Neutral Oᵢ in Hf₃V₂Se₉Te [P3m1] (45 atoms per supercell) was studied in rVV10, where its largest shift of a host atom equals 0.353 Å. a (100)-oriented Ca₂AsH surface [P4/nmm] (6.5-Å-thick slab) was studied in HSE06, where its electron affinity equals 1.51 eV. Tl₂Se₂O₅ [P1] was studied in B3LYP, where its computed widest gap near the Fermi level equals 5.016 eV and its computed gap between filled and empty levels equals 5.016 eV. Within vdW-DF-cx, InGa₇TeSe₇ [P1] is found to have a computed widest gap near the Fermi level of 0.596 eV and a computed gap between filled and empty levels of 0.596 eV. Within HISS, a (010)-oriented Pb₅SSe₃Te surface [Cm] (6.5-Å-thick slab) is found to have a computed band gap of 1.25 eV. The (11-20) surface of Ti4BiN2S [P-6m2] (8.0 Å film) was studied in HSE06, where its computed band gap equals 0.00 eV. Within HISS, a (010)-oriented Ta₅Mo surface [Cmmm] (20.8-Å-thick slab) (remark: doubtful: it includes the strain energy of another functional's geometry) is found to have a surface energy of 2.97 J/m². A (11-20) film of PdAgSn2 (about 10 Å thick, with Bi for the outermost Sn) was studied in PBEsol, where its work function equals 4.36 eV. Within r2SCAN, a (110)-oriented full-Heusler HfNi₂Sn surface (4.4-Å-thick slab) is found to have a surface energy of 1.59 J/m². a (010)-oriented Mg₂Cd₂S₃Se surface [Cm] (8.2-Å-thick slab) was studied in TASK, where its ionization potential equals 6.43 eV. Within PBEsol, a slab model of the (101) surface of Co₃Ni₂Al₅ (thickness ≈ 11 Å, indexed as {510} in the underlying cubic cell) is found to have a density of states within about 0.2 eV of the Fermi level of 0.553 states/eV per atom, a spin polarisation near the Fermi level of -8.57 % and a largest spin moment on one atom of 1.272 μB. The (010) surface of SrYCuSe3 [P21/m] (8.1 Å film) was studied in mTASK, where its computed smallest direct gap equals 2.658 eV. Within LDA, a (001)-oriented NiCu₃ surface [Pmmn] (12.9-Å-thick slab) is found to have a work function of 5.17 eV. Ca₂LaTaO₆ [R-3] was studied in PBEsol, where its computed widest gap near the Fermi level equals 3.814 eV and its computed gap between filled and empty levels equals 3.814 eV. Within r2SCAN+D3(BJ)-ATM+SOC, the (100) surface of LaRhAgGa2 [P4/nmm] (8.6 Å film) is found to have a density of states within about 0.2 eV of the Fermi level of 0.655 states/eV per atom. Within r2SCAN-L, P_B in Mg₂B [C2/m] (site fraction 1/18) (remark: doubtful: it includes the strain energy of another functional's geometry) is found to have a substitution energy of 0.26 eV. Neutral V_Ni (next to 4 Ag, 4 Co and 4 Ni) in Co₄Ni₃Ag [P-4m2] (32 atoms per supercell) was studied in PBEsol, where its density of states within about 0.4 eV of the Fermi level equals 1.150 states/eV per atom, its spin polarisation near the Fermi level equals -63.22 %, its net spin moment of the cell equals 32.87 μB and its largest spin moment on one atom equals 1.753 μB. Within PET-OMat-S (machine-learned potential), Ti_Sc (8-fold site) in Sc₄Pt₃Ag [R-3m] (site fraction 1/16) is found to have a substitution energy of 0.80 eV. Cu₃SbTe₂S₂ [P1] was studied in r2SCAN, where its volume equals 23.3 Å³ per atom. Within r2SCAN, LaAuAgGe2 [I-4m2] is found to have a density of states within about 0.2 eV of the Fermi level of 0.262 states/eV per atom. BaMg₂As₂ [I4/mmm] was studied in r2SCAN, where its computed smallest direct gap equals 1.440 eV. Within r2SCAN, the (11-20) surface of MgCd2STe2 [P3m1] (6.6 Å film) is found to have an ionization potential of 5.85 eV. Within HSE06, Zn_Ga in AuCu₂GaTe₄ [I-42m] (site fraction 1/4) is found to have a density of states within about 0.4 eV of the Fermi level of 0.480 states/eV per atom. Cl_S (4-fold site) in Nb₆SnS₈ [P-3] (site fraction 1/24) was studied in r2SCAN, where its density of states within about 0.4 eV of the Fermi level equals 0.220 states/eV per atom.